Calculations on Rh on Ti's site in rutile TiO2 (space group P42/mnm) (charge 0, spin 1/2, about C2h symmetry) with DD-PBE0 on HSE06 geometries yield a net spin on all the O atoms of 0.40 electrons, a net spin on all the Rh atoms of 0.61 electrons and a net spin on all the Ti atoms of -0.01 electrons.
Calculations on Te_O in baddeleyite (O2Zr) (defect charge +1, S = 1/2, O position (3 × Zr, d_avg = 2.09 Å), ~C1 point symmetry) with HSE06 (remark: this charge is never the stable one) yield a net spin on all the O atoms of 0.41 electrons, a net spin on all the Te atoms of 0.45 electrons and a net spin on all the Zr atoms of 0.14 electrons.